crystal & symmetry & case & theory & remark & result \\
\hline
dissociative electron capture by Al(SiH3)2 in the gas phase giving Al(SiH3) + SiH3⁻ & - & - & r²SCAN-D4//ωB97X-D3(BJ) & not checked against measurements & thermochemical threshold at 0 K 0.60 eV \\
zinc-blende indium monoantimonide & - & Hf-on-In substitution (HfIn), Δμi = 0 for all elements, relative to the elemental phases & r²SCAN+rVV10 with HSE06 band edges & an unsure finite-size correction; not checked against measurements & defect formation energy at mid-gap 0.67 eV; energetically most favorable charge state, Fermi level halfway between VBM and CBM 1 e \\
aqueous equilibrium [Y(H2O)8]³⁺ + C6H5O7³⁻ ⇌ [Y(C6H5O7)(H2O)5] + 3 H2O & - & ligand, in any protonation state: citrate & ωB97M-V/SMD//B3LYP-D4 with 12 explicit outer waters & this method missed its lab check; the method's mean absolute error on like measurements is 1.8 log units & log10 of the complex formation constant at 25 °C 12.5; standard free energy of reaction (ΔG°_r, 25 °C) -71.2 kJ mol⁻¹ \\
monoclinic indium gallium zinc oxide & P2/m & P-on-O substitution (PO), Ga and Zn ordered in rows, charge 0, spin 1/2, on the O site with 2 Ga and 2 Zn at a mean 2.03 Å, about Cs symmetry, nucleus: In with 6 O at 2.13 to 2.24 Å, 3.44 Å from the atom with the most spin & r²SCAN on HSE06 geometries & this charge is never the stable one & ¹¹⁵In nuclear quadrupole coupling constant 161 MHz; N↑ − N↓ in the atom's Voronoi cell 0.001 electrons \\
amorphous CuAl & - & melt-quenched & r²SCAN on PBEsol geometries & a learned potential made the glass & approximate fraction of the projected DOS at the Fermi energy on Cu atoms 73 %; approximate fraction of the projected DOS at the Fermi energy on Al atoms 27 % \\
Ta-doped Σ9 (114)[1-10] symmetric tilt grain boundary in bcc Mo & - & one segregated atom for every 0.84 nm² of boundary & DFT-r2SCAN & this method missed its lab check & min E_seg vs. substitutional solute in bulk Mo (E_seg < 0: segregation favored) -0.40 eV \\
orthorhombic calcium monosilicide & Cmcm & - & RPBE + defect scattering theory & not checked against measurements & residual resistivity per at.% excess Ca in the dilute limit, with Si vacancies as the compensating defect 101 μΩ·cm \\
zinc-blende GeSi & - & interstitial W atom (W_{i}) & r²SCAN with HSE06 band edges & a lower state may be missing; spin-orbit coupling matters here, and is left out; less sure for a partly filled d or f shell & (+/0) charge transition level above the VBM 0.33 eV; (+/0) charge transition level below the CBM 0.76 eV \\
gas-phase reaction SiF3(NMe2) → SiHF3 + MeN=CH2 & - & - & PBE0-D3(BJ) & not checked against measurements & molar enthalpy of reaction, Δ_rH_m, at 298 K 178.3 kJ mol⁻¹; entropy of reaction at 298 K and 1 bar 159 J/(mol K) \\
otherwise Cl-terminated Si(001)-(2×1) & - & reaction AlCl3(g) → AlCl2* + Cl* (dissociative adsorption) at the two atoms of one dimer (bare Si and bare Si), A_cell = 2.36 nm² & transition-state theory on HSE06-D3(BJ)//r²SCAN+rVV10 with a ωB97M-V cluster correction & r2SCAN+rVV10 missed its lab check on barriers & log10(k/s⁻¹) from the adsorbed state at 400 °C 11.9; log10(k/s⁻¹) from the adsorbed state at 600 °C 12.1; log10(k/s⁻¹) from the adsorbed state at 800 °C 12.2; log10(k/s⁻¹) from the adsorbed state at 1000 °C 12.2 \\
amorphous phase of In-Ga-Zn-O with 2:1:2 cation stoichiometry & - & Zn atom (neighbours O at 1.94, 1.95 and 2.08 Å; H at 1.70 Å; nearest metal Zn at 2.75 Å; 1.7 Å from the defect) at interstitial H (charge -1; as H on metal; nearest metals Zn at 1.7 Å, In at 1.8 Å, In at 2.4 Å, In at 3.1 Å and Zn at 3.6 Å) & r²SCAN ΔSCF & not checked against measurements; a learned potential made the glass; usually not the lowest form at this charge; without the cell's charged background, about 0.2 eV higher per unit of positive charge & Zn 2p core-level binding energy shift relative to the Zn average in the defect-free film 0.07 eV \\
the gas-phase reaction AlMe2Et → AlMeEt + Me & - & - & a collision-limit estimate on CCSD(T)//PBE0-D3(BJ) & not checked against measurements & log10 k∞ (s⁻¹), upper bound, 200 °C -20.6; log10 k∞ (s⁻¹), upper bound, 300 °C -14.0; log10 k∞ (s⁻¹), upper bound, 400 °C -9.3 \\
Co & P63/mmc & free-standing 1.19 nm thick (0001) film, 6 atomic layers, 300 K, current along [11-20] & r²SCAN on rescaled PBEsol geometries & not checked against measurements; a lower magnetic state may have been missed & ballistic conductance per unit width 15.5 G₀/nm; area-normalized ballistic conductance 1.00 ×10¹⁵ S/m²; (G_bal/A)/(G_bal/A)_bulk 0.946; conductivity ratio σ/σ_bulk assuming equal, constant relaxation times 1.11; relative contribution of the majority spin channel to the total ballistic conductance 57 % \\
1,2,4-triazole adsorbed on bare Cu2O(111) & - & molecularly adsorbed at 0.81 per nm² & r²SCAN+rVV10 & - & adsorbate binding energy Eb (more negative = stronger binding) -1.94 eV \\
gas-phase dissociative ionization e⁻ + Mo(EtCp) → Mo + EtCp⁺ + 2 e⁻ & - & - & ωB97M-V//ωB97X-D3(BJ) & not checked against measurements; a ground state's spin is unsure & thermochemical threshold at 0 K 10.18 eV \\
surface reaction HCOOH(ads) + Cl(ads) → HCOO(ads) + HCl(ads) on W(110) & - & - & optB88-vdW//rev-vdW-DF2 & the same calculation in rev-vdW-DF2 missed its lab check; a lower path, on which other bonds change too, may exist & Ea relative to separately adsorbed reactants 1.46 eV \\
an antiparallel bilayer of HfSe2 in AbC CbA stacking & - & at -2% biaxial strain, sites lettered from the bottom, anions in capitals & optB86b-vdW & not checked against measurements; rough, as the gap is nearly or fully closed; sensitive to the choice of valence shells & stacking energy ΔE_stack relative to the AbC AcB registry 67.66 meV per unit cell; perpendicular distance between facing atomic planes of neighbouring layers 3.609 angstrom \\
amorphous In-Ga-Zn oxide (In:Ga:Zn = 3:2:1) & - & O atom (bonded to 3 Ga; 2.18 Å from the defect) at an O vacancy (charge +2; the missing O was bonded to 2 In and 2 Ga; nearest metals In at 2.2 Å, Ga at 2.2 Å, Ga at 2.3 Å, In at 2.4 Å and In at 3.0 Å) & LAK on r²SCAN geometries & such values missed their lab check; a learned potential made the glass; includes a lasting rearrangement of the glass & ¹⁷O quadrupole coupling constant (C_Q) 5.86 MHz \\
gaseous Pt(CO)2(NH3) & - & name: amminedicarbonylplatinum & binary-encounter-Bethe (BEB) theory on Hartree-Fock orbitals with an ωB97M-V threshold & not checked against measurements; Hartree-Fock's electronic state may differ from DFT's & total EI cross section (70 eV) 14.6 Å²; total EI cross section (100 eV) 14.6 Å²; total EI cross section (200 eV) 12.2 Å²; total EI cross section (500 eV) 7.47 Å²; total EI cross section (1000 eV) 4.61 Å² \\
CuAu-type As2GaIn & - & H–Si complex (H_{i}–Si_{Ga}), In and Ga in alternate (001) planes (the real alloy is mostly random), charge 0, Cs symmetry, local vibrational mode: the 3rd highest of 5, a bend or wag of H across its bond to Si & DFT-r2SCAN & - & harmonic frequency 816 cm⁻¹; harmonic vibrational frequency (64-site supercell, single k-point) 821 cm⁻¹; harmonic vibrational frequency of the deuterated defect (H → D) 583 cm⁻¹ \\
amorphous SiO2 with 4.1 OH/nm² & - & reaction Ru(tmm)(CO)3 → Ru(tmm)(CO)2* + CO (Ru(tmm)(CO)3 = tricarbonyl(trimethylenemethane)ruthenium) at a full inhibitor layer of butanoic acid (bound by nPrCOOH + OH* → C4H7O2* + H2O; 3.4 per nm²), 1.45 nm² surface unit cell, gas-phase pressure of 10 Pa & transition-state theory on ωB97M-V//r²SCAN+rVV10 & not checked against measurements; an unconfirmed saddle; one patch of a glass that a learned potential made; the slab has a lower form; with estimated vibrations & Arrhenius activation energy for reaction from the adsorbed state (250 °C) 1.65 eV; log10(k/s⁻¹) from the adsorbed state at 250 °C -4.0; log10 kr (reverse reaction, kr in s⁻¹) at 250 °C 10.7; log10 of the reactive sticking coefficient at 250 °C -15.4 \\
gaseous Mg(NH2)(OiPr) & - & name: amido(isopropoxo)magnesium & binary-encounter-Bethe (BEB) theory on Hartree-Fock orbitals with an ωB97M-V threshold & not checked against measurements & rate coefficient for ionization by electron impact (Maxwell–Boltzmann distribution, k_BT_e = 2 eV) 3.9e-16 m³/s; rate coefficient for ionization by electron impact (Maxwell–Boltzmann distribution, k_BT_e = 3 eV) 3e-15 m³/s; rate coefficient for ionization by electron impact (Maxwell–Boltzmann distribution, k_BT_e = 5 eV) 1.9e-14 m³/s; rate coefficient for ionization by electron impact (Maxwell–Boltzmann distribution, k_BT_e = 10 eV) 1e-13 m³/s \\
reaction W(NH2)(g) + e⁻ → W(g) + NH2⁺(g) + 2e⁻ & - & - & r²SCAN-D4//ωB97X-D3(BJ) & not checked against measurements; includes a large, rough spin-orbit shift; a ground state's spin is unsure & thermochemical threshold at 0 K 14.39 eV \\
substitutional N on an O site with added H near the amorphous Al2O3/amorphous InGaZnO4 interface & - & depth in a-InGaZnO4 = 2.7 Å, relative to interface 2 & DFT-r2SCAN & one site in one model; not checked against measurements & dissociation energy for release of a free H atom, defect charge q = 0 in both initial and final states 4.50 eV \\
gaseous PFBr⁺ & - & singlet, cation of: bromofluorophosphorus & ωB97X-D3(BJ) & - & Hirshfeld partial charge on phosphorus 0.68 e; Hirshfeld partial charge on fluorine 0.00 e; Hirshfeld partial charge on bromine 0.32 e \\
amorphous SiO2 with one OH group per six Si atoms (Si36O75H6 model) & - & one He atom, lowest-energy site in one cell, centered 2.98 Å from the nearest atom of the pristine glass, shortest contact He–O 2.98 Å & rev-vdW-DF2 on r²SCAN+rVV10 geometries & not checked against measurements; the glass is a bond-switching model & E_sol (vs. free gas, < 0 if bound) -0.05 eV \\
beta-trisilicon tetranitride & - & Ti–C complex (TiSi–CSi), charge 0, Cs symmetry, local vibrational mode: the highest of 2, in a phonon gap & DFT-r2SCAN & may lie within the host's longitudinal optical band & kinetic energy fraction of the mode localized on a Si atom near the defect 0.02 \\
gas-phase reaction InCl(OiPr)2 → In(OiPr)2 + Cl & - & - & PBE0-D3(BJ) & - & d(In-Cl) to the leaving ligand in the reactant 2.318 angstrom; total bond order to the leaving ligand (Wiberg-Mayer analysis) 0.90; relaxed force constant of the dissociating bond 207 N/m; total Bader charge of the departing ligand in the reactant complex -0.59 e; electronic dissociation energy to frozen fragments 381 kJ mol⁻¹ \\
a-InGaO (In:Ga = 3:1) & - & Ga atom (bonded to 4 O at 1.82 to 1.93 Å), defect-free, melt-quenched sample 3 & DFT-r2SCAN & such values missed their lab check; a learned potential made the glass; the sign means little, as η is near 1 & nuclear quadrupole coupling constant C_Q of ⁷¹Ga 17.0 MHz; asymmetry parameter η of the electric field gradient tensor 0.92 \\
one Pt atom on defect-free freestanding single-layer 1H-TaS2 & - & - & r²SCAN+rVV10 on rev-vdW-DF2 geometries & not checked against measurements; noisy, as this method makes the sheet falsely magnetic & barrier to cross the sheet from its landing position 2.45 eV; through-plane migration barrier across the sheet from the deepest site 2.66 eV \\
SiCl(CH3)2* fragmentation step giving SiClCH3* + CH3* on an Ir(111) slab & - & - & rev-vdW-DF2 & this method missed its lab check & forward activation barrier from the adsorbed reactant 0.50 eV \\
the reaction Ni(PF3)4* → Ni(PF3)3* + PF3* on Al/Ni-terminated NiAl(110) precovered with 12.2 Al per nm² & - & 1.64 nm² cell & r²SCAN+rVV10//rev-vdW-DF2 & the same calculation in rev-vdW-DF2 missed its lab check on clean surfaces' barriers & forward activation barrier from the adsorbed reactant 1.21 eV; energy of the activated complex relative to the reactant in the gas phase 0.70 eV; transition-state energy relative to that on the clean surface, both referenced to the gas phase -0.31 eV \\